formula	symmetry	method	result
NaCa₄(BO₃)₃	Ama2	r²SCAN	computed smallest valence-to-conduction band separation at the same k-point 4.70 eV
CsTaS3	Cmc21	GW (G₀W₀@r2SCAN)	computed energy band gap 1.6 eV